{"compound": "ZrPdZnIn", "space_group": "Imm2, No. 44", "method": "DFT-PBEsol", "density of states within about 0.4 eV of the Fermi level [states/eV per atom]": 0.371, "highest zone-centre vibration of the computed cell [cm⁻¹]": 203.3}
{"compound": "Zr2AgSi", "space_group": "P4/mmm, No. 123", "system": "constrained to the Zr2AgAl lattice", "method": "hybrid DFT (HSE06)", "density of states within about 0.2 eV of the Fermi level [states/eV per atom]": 0.689, "mean Fermi velocity [10⁵ m/s]": 4.055}
{"compound": "Sr4As2N", "space_group": "I4/mmm, No. 139", "system": "constrained to the Sr4Au2N lattice", "method": "r2SCAN+SOC", "density of states within about 0.2 eV of the Fermi level [states/eV per atom]": 0.722}
{"compound": "B5P2AsSb2", "space_group": "R3m, No. 160", "method": "vdW-DF3-opt2", "remark": "doubtful: it includes the strain energy of another functional's geometry", "energy of formation [eV per atom]": 0.10}
{"compound": "Rb2SBr4", "space_group": "I4/mmm, No. 139", "method": "hybrid DFT (HSE06)", "density [g/cm³]": 3.164, "mean distance to the nearest neighbour [Å]": 2.809, "lattice constant a [Å]": 7.686, "lattice constant c [Å]": 9.284, "mean distance from the S site to its 4 nearest neighbours [Å]": 2.501}
{"compound": "Ti4TaV3Mn2", "space_group": "Amm2, No. 38", "method": "HSE03+SOC", "density of states within about 0.2 eV of the Fermi level [states/eV per atom]": 0.889}
{"compound": "HfPd6Zn", "space_group": "P4/mmm, No. 123", "method": "hybrid DFT (HSE06)", "lowest optical phonon at the zone centre (negative if imaginary) [cm⁻¹]": 94.98}
{"compound": "HfNb3PdIn", "space_group": "P1, No. 1", "method": "hybrid DFT (HSE06)", "volume [Å³ per atom]": 18.3}
{"compound": "Hf3Fe2Ni", "space_group": "P4/mmm", "system": "+3% uniaxial strain along [100], other dimensions held", "method": "LAK", "density of states within about 0.2 eV of the Fermi level [states/eV per atom]": 0.791}
{"compound": "Lu2RuNi3", "space_group": "R-3m, No. 166", "method": "DFT (r2SCAN)", "volume [Å³ per atom]": 15.0}
{"compound": "Rb2Ag2ThO4", "space_group": "C2/m", "method": "DFT (r2SCAN)", "mean distance from the Ag site to its 4 nearest neighbours [Å]": 2.553}
{"compound": "Al4InNPAs3", "space_group": "Cm", "method": "hybrid DFT (HSE06)", "energy of formation [eV per atom]": -0.58}
{"compound": "Ag2ZnPbSe4", "space_group": "I-4, No. 82", "method": "DFT (LDA)", "lowest optical phonon at the zone centre (negative if imaginary) [cm⁻¹]": 28.17}
{"compound": "Ti2NbMoN2", "space_group": "Imm2, No. 44", "method": "r2SCAN+D3(BJ)+SOC", "energy of formation [eV per atom]": -1.06}
{"compound": "BaMgPtGe2", "space_group": "I-4m2", "method": "hybrid DFT (HSE06)", "calculated band gap [eV]": 0.00}
{"compound": "rhodium monoboride", "space_group": "I41md, No. 109", "method": "DFT-PBEsol", "volume [Å³ per atom]": 10.1}
{"compound": "AuIn2Sn2Sb", "space_group": "R-3m", "method": "r2SCAN+SOC", "energy of formation [eV per atom]": 0.00}
{"compound": "InZnAs2", "space_group": "P2/m, No. 10", "system": "constrained to the InAuAs2 lattice", "method": "optB88-vdW", "density of states within about 0.2 eV of the Fermi level [states/eV per atom]": 0.486, "mean Fermi velocity [10⁵ m/s]": 6.561}
{"compound": "Ti3AuAl2", "space_group": "P4/mmm", "method": "optPBE-vdW", "volume [Å³ per atom]": 16.5}
{"compound": "CsKPdC2", "space_group": "P3m1", "system": "on the lattice of RbKPdC2", "method": "sX-LDA", "calculated band gap [eV]": 2.72}
{"compound": "RbNaO6", "space_group": "C2/m, No. 12", "method": "MACE-MPA-0 (machine-learned potential)", "remark": "doubtful: it relaxed to a cell whose proportions differ from the given one's by over 8%", "lowest optical phonon at the zone centre (negative if imaginary) [cm⁻¹]": -126.4}
{"compound": "LuBr2Cl", "space_group": "P1, No. 1", "method": "r2SCAN+rVV10", "remark": "doubtful", "mean electron mass [electron masses]": 1.45}
{"compound": "RhNiCd2", "space_group": "P4/mmm, No. 123", "method": "DFT-PBEsol", "bulk modulus [GPa]": 150}
{"compound": "CaSiTeO6", "space_group": "P-6c2", "system": "+4.5% uniaxial strain along [0001], other dimensions held", "method": "DFT (r2SCAN)", "mean distance to the nearest neighbour [Å]": 1.892, "shortest distance from Te to its first shell of neighbours [Å]": 1.927, "longest distance from Te to its first shell of neighbours [Å]": 1.927}